Computed values

ωB97M-V//ωB97X-D3(BJ) predicts that the reaction PCl2(SH)(g) + e⁻ → PCl(SH)⁻(g) + Cl(g) (remark: not checked against measurements) has a thermochemical threshold Eth(0 K) of 1.54 eV. HSE06 + transition-state theory with r²SCAN prefactors predicts that O-vacancy defect in amorphous InGaZnO4 (sample #6, 168 atoms) (remark: a learned potential made the glass; not checked against measurements) has a log10 D (cm²/s) at 100 °C, EF at the CBM, with trapping in charge state 0 of -19.7, a log10 D (cm²/s) at 200 °C, EF at the CBM, with trapping in charge state 0 of -15.8, a log10 D (cm²/s) at 300 °C, EF at the CBM, with trapping in charge state 0 of -13.3 and a log10 D (cm²/s) at 400 °C, EF at the CBM, with trapping in charge state 0 of -11.6. RPBE on rescaled rev-vdW-DF2 geometries gives Si substituting for one Al atom at a depth of 4.7 Å in Al(111) (remark: the same calculation in rev-vdW-DF2 missed its lab check on pure metals) a substitutional energy of Si at the Al site (μ_Si and μ_Al from the pure solids) of 0.48 eV. r²SCAN+rVV10 predicts that the reaction Si-Si + NH3 → Si-NH2 + H-Si of one molecule with one Si-Si bond in a-Si:H supercell of composition H12Si108 (hydrogen atomic fraction 10%) (at one 2.48 Å bond picked for a low transition state, with the attacked Si bonded to 1 H and 3 Si, and the leaving Si to 4 Si at angles of 101°, 118° and 126° to the bond) (remark: barely checked against measurements; a learned potential made the glass; other bonds change too; probably about 0.2 eV too low, to judge by coupled cluster on molecules; the highest of 2 saddles; includes the molecule's move from another atom, where it may react more easily) has an activation barrier ΔE‡ referenced to the molecule's most stable precursor state at the bond of 1.47 eV. a collision-limit estimate on ωB97M-V//PBE0-D3(BJ) predicts that the gas-phase reaction Si(OMe)3(dmp) → Si(OMe)3 + dmp (dmp: 3-dimethylaminopropyl) (remark: not checked against measurements) has a log10 of an upper bound on the high-pressure rate constant in s⁻¹ at 200 °C of -23.3, a log10 of an upper bound on the high-pressure rate constant in s⁻¹ at 300 °C of -15.5 and a log10 of an upper bound on the high-pressure rate constant in s⁻¹ at 400 °C of -10.0. r²SCAN ΔSCF predicts that an In atom (with a share of the trapped electrons; neighbours O at 2.19, 2.20, 2.30, 2.32 and 2.32 Å; nearest metal In at 3.04 Å; 2.42 Å from the defect) at interstitial H (charge -1; as a hydroxyl; nearest metals In at 2.3 Å, Zn at 2.3 Å, In at 2.4 Å, In at 2.5 Å and In at 2.9 Å) in a-In-Zn-O (cation ratio In:Zn = 2:1) (remark: not checked against measurements; a learned potential made the glass; it may ionize in a larger cell; metals trap two of the electrons, and in HSE06 such forms are almost never as stable as charge +1; includes a lasting rearrangement of the glass; without the cell's charged background, about 0.2 eV higher per unit of positive charge) has an In 3d chemical shift in binding energy, referenced to the average of all In sites in the defect-free film of -0.32 eV. HSE06 on r²SCAN+rVV10 geometries predicts that substitutional N on the O site at the 180° (11-20) domain wall of LiNbO3 (R3c) (Y-wall, charge state -1, defect site (0.625, 0.875, 0.25) in rhombohedral coordinates of the non-polar reference structure, 82 Å² wall area per defect) (remark: not checked against measurements; uncorrected for its images' field, which can attract the wall) has an easier-direction activation barrier for a domain-wall step across the defect of 0.101 eV, an Eb (wall step through the defect, harder direction) of 0.222 eV, a ΔE_barrier for the DW to pass the defect, overall, easier direction of 0.219 eV and an overall energy barrier for the domain wall to pass the defect, harder direction of 0.253 eV. HSE06 predicts that boron-doped wurtzite Al0.67Sc0.33N (12.5% of cation sites) (stress-free, Al26Sc16B6N48 SQS supercell, one configuration) (remark: the same calculation in r2SCAN+rVV10 missed its lab check) has an electromechanical coupling coefficient k_t² of 17.3 %. ωB97M-V//ωB97X-D3(BJ) predicts that gaseous Mo(EtCp)(CO)2 (name: dicarbonyl(ethylcyclopentadienyl)molybdenum) has a 2S+1 (ground state) of 2. HSE06 gives Pd incorporated on the Hf sublattice (Pd_Hf) in HfO2 in Pca2_1 (Δμi = 0 for all elements, relative to the elemental phases) (remark: a hybrid suits this metal reservoir poorly; not checked against measurements) a ΔHf (EF = E_VBM + Eg/2) of 9.95 eV, a q minimizing the formation energy E_f(q) at EF = Eg/2 above the VBM of -2 e, an E_form at the VBM (q = +2) of 9.94 eV, an E_form at the VBM (q = +1) of 10.46 eV, an E_form at the VBM (q = 0) of 11.24 eV and an E_form at the VBM (q = -1) of 13.20 eV. r²SCAN+rVV10 gives planar-constrained hexagonal h-GaN with 50% of the cations replaced by Y (stress-free, Ga24Y24N48 SQS supercell, one configuration) a V per cation of 28.09 Å^3 and a lattice parameter ratio c/a of 1.322. r²SCAN+rVV10 predicts that hydroxylated α-Al2O3(0001) with 15.3 × 10¹⁴ bridging OH cm⁻², after replacing 5.1 × 10¹⁴ OH cm⁻² by Br (surface area of 1.37 nm² per cell) (remark: a rebuilt layer, which a real surface needn't reach; from a provisional projection) has a mean ICOHP of the intact Al–O back bonds before modification, for surface Al bonded to 1 Br of the added atoms of -4.85 eV and a final-state average ICOHP of the unbroken back bonds to O of surface Al atoms having 1 added Br neighbors of -5.30 eV. RPBE//r²SCAN+rVV10 gives the reaction C4H10O3P* + H2O → BuPO3H2 + OH* at a full inhibitor layer of butylphosphonic acid (bound by BuPO3H2 → PC4H10O3* + ½ H2; 5.7 per nm²) on bare Ru(0001) slab (A = 1.57 nm² per cell) (remark: r2SCAN+rVV10 missed its lab check on layers' densities and losses; other bonds change too) a reaction energy before product desorption, relative to the separated reactants of 1.71 eV, a reaction energy from the separated reactants to the separated products of -1.40 eV and an E_des of the gaseous product of -3.11 eV. PBE0-D3(BJ) gives the gas-phase reaction Se(vinyl)2 → Se(vinyl) + vinyl (remark: not checked against measurements) a bond dissociation enthalpy at 298 K of 297.6 kJ/mol and an entropy of reaction at 298 K and 1 bar of 172 J/(mol K). LC-ωPBE-D3(BJ)/SMD//B3LYP-D4 with no outer waters gives the reaction [VO2(OH)2]⁻ + C6H6O2 ⇌ [VO2(C6H5O2)(OH)]⁻ + H2O in aqueous solution (ligand, in any protonation state: catecholate) (remark: not checked against measurements, and ωB97M-V/SMD's mean absolute error on binding constants is 8.1 log units) a base-10 logarithm of the equilibrium constant at 25 °C of 0.3. rev-vdW-DF2 predicts that the reaction CHCHCHCHCHCC* + O* → CCHCHCHCHCC* + OH* on Mo(110) has a C-H bond length in the transition state (breaking bond) of 1.49 Å, a hydrogen-oxygen distance in the activated complex (bond being formed) of 1.23 Å, a magnitude of the imaginary vibrational wavenumber at the saddle point, slab kept rigid of 1407 cm^-1, a net Bader charge on the adsorbate in the activated complex of -3.44 e and a zero-point vibrational energy correction to the forward reaction barrier of -0.11 eV. r²SCAN predicts that polar orthorhombic (Pca21) HfO2 with Ce on 6.25% of the cation sites ((111) film at +1% biaxial strain, one quasi-random Hf30Ce2O64 cell, uniform polarization reversal with the polar and spacer layers swapping roles) (remark: not checked against measurements; another path to the same state is lower) has an activation barrier for ferroelectric switching of 50.1 meV per formula unit. r²SCAN predicts that a pair made of B incorporated on the Si sublattice and Ti incorporated on the Si sublattice (B_Si–Ti_Si) in β-N4Si3 (charge -1, Cs symmetry, atom: the defect's B, with 4 N as neighbours) has a highest single-atom vibrational wavenumber with all other atoms frozen of 732 cm^-1, a middle principal Einstein frequency of the atom with the rest of the lattice held fixed of 728 cm^-1 and a ν̃_E (softest axis, all other atoms fixed) of 612 cm^-1. r²SCAN gives a Zn atom (bonded to 4 O; 3.90 Å from the defect) at an O vacancy (charge 0; the missing O was bonded to 2 In and 2 Zn; nearest metals Zn at 1.6 Å, Zn at 1.9 Å, In at 2.1 Å, In at 2.5 Å and Ga at 3.4 Å) in a-In–Ga–Zn–O with cation ratio In:Ga:Zn = 2:1:1 (remark: such values missed their lab check; a learned potential made the glass) a C_Q (e²qQ/h) of ⁶⁷Zn of 14.2 MHz and a quadrupolar asymmetry of 0.50. DD-PBE0 predicts that interstitial F in amorphous In-Ga-Zn oxide (In:Ga:Zn = 2:3:1) (Fermi level at the conduction band minimum, against ½F2) (remark: a learned potential made the glass; not checked against measurements) has a standard deviation of the defect formation energy across sites (q = -1) of 0.31 eV. HISS predicts that nitrogen substituting for oxygen in amorphous indium gallium oxide with In:Ga = 1:2 (O site, originally CN = 3 with r(O–Ga) = 1.81, 1.86 Å and r(O–In) = 2.06 Å) (remark: a learned potential made the glass; not checked against measurements, and a related check on crystals missed; a single hole may be bound too weakly; one site in one model) has an effective U parameter (correlation energy) of 0.95 eV. r²SCAN-D4//PBE0-D3(BJ) gives the gas-phase reaction Al(NEtMe)3 → Al(NHMe)(NEtMe)2 + C2H4 (remark: not checked against measurements) a 298 K reaction enthalpy of 81.2 kJ/mol. rev-vdW-DF2 predicts that gaseous Zn2(C7H12NS2)4 (C7H12NS2 has SMILES CC1CCN(C(=S)[S-])CC1) (from the crystal with space group P-1, 1 formula unit per primitive cell) has a permanent dipole moment of 0.00 D and a d_avg(Zn–S) of 2.374 Å. HSE06 predicts that Ge incorporated on the Hf sublattice (Ge_Hf) in ordered Hf0.5Zr0.5O2 in Pc (polar orthorhombic phase, Hf and Zr in alternate (001) planes, charge -1, spin 1/2, about C1 symmetry, nucleus: O with 2 Zr at 2.12 to 2.19 Å, 1 Hf at 2.20 Å and 1 Ge at 2.31 Å, 2.31 Å from the atom with the most spin) (remark: this charge is never the stable one) has a net p-electron spin within the atom's projector augmented-wave sphere of 0.065 electrons. r²SCAN+rVV10//rev-vdW-DF2 predicts that the reaction Ni(CH2CHCH2)Cp(g) + 2 SiH3Cl(g) → NiSi(s) + 8/5 CpH(g) + SiCl2(g) + 16/5 H2(g) (remark: this method missed its lab check, putting depositions too far uphill) has a ΔE_elec of reaction of 0.43 eV, a ΔG at 200 °C with each gas at 1 bar of -1.37 eV, a ΔG at 300 °C with each gas at 1 bar of -1.70 eV and a ΔG at 400 °C with each gas at 1 bar of -2.03 eV. HSE06 predicts that P incorporated on the Si sublattice (P_Si) in zincblende CSi (ground-state configuration in each charge state) (remark: not checked against measurements) has an elastic dipole P at charge +1, Fermi level at the valence band maximum, with Pij = P δij (positive for expansion of the host) of -3.8 eV. TASK gives an O vacancy with added F near the interface of SiO2 on the polar faces of 4H-SiC (0.9 Å inside the amorphous SiO2 layer from interface 1, which it forms with the Si face ((0001)) of 4H-SiC) (remark: one site in one model; shallow levels aren't counted; the passivant doesn't stay bonded at the defect) a stable charge state q at EF = EV (4H-SiC) of 1 e and a stable charge state for EF at the 4H-SiC conduction band minimum of -1 e. DLPNO-CCSD(T)/CBS//B3LYP-D4 plus ωB97M-V/SMD solvation with no outer waters gives the aqueous equilibrium [NbO(OH)3(H2O)2] + C2H2O4 ⇌ [NbO(C2O4)(OH)(H2O)2] + 2 H2O (ligand, in any protonation state: oxalate) (remark: not checked against measurements, and ωB97M-V/SMD's mean absolute error on binding constants is 8.1 log units) a base-10 logarithm of the equilibrium constant at 25 °C of 9.8. DD-RSH-CAM predicts that As incorporated on the Zr sublattice (As_Zr) in t-O2Zr has a nearest-neighbor As-O distance (charge state +1) of 1.70 Å, a Δr(As) from the lattice site, q = +1 of 0.00 Å, a nearest-neighbor As-O distance (charge state -1) of 1.78 Å and a Δr(As) from the lattice site, q = -1 of 0.55 Å. PBEsol gives the band of the Si-H stretch of SiH bonded to three Si (the higher in wavenumber of 2 such; one mode per cell) at the reacting site after the step Si-H* + SiMe3(NMe2) → Si-SiMe3* + HNMe2 on Si(110), with one H on each top Si atom (1.3 nm² cell) (remark: not checked against measurements; the product may have lower forms) an IR band intensity per simulation cell (electric field along the surface normal) of 1.2 km/mol. PBEsol predicts that the B step (close-packed, with a triangular microfacet) on the (111) surface of Rh in Fm-3m (unreconstructed, one layer high) (remark: not checked against measurements; not resolved from the numerical error) has a step-step interaction coefficient A (energy per unit length A/w², terrace width w) of 191 meV Å. PBEsol gives the band of the rock of CH3 bonded to Si (the highest in wavenumber of 4 such; one mode per cell) at the reacting site after the step O-H* + SiMe3Cl → O-SiMe2Cl* + CH4 on α-cristobalite SiO2(101) with 4.9 single silanols per nm² (1.6 nm² cell) (remark: such values missed their lab check in r2SCAN+rVV10; the product may have lower forms) a ν̃_harm of 839 cm^-1.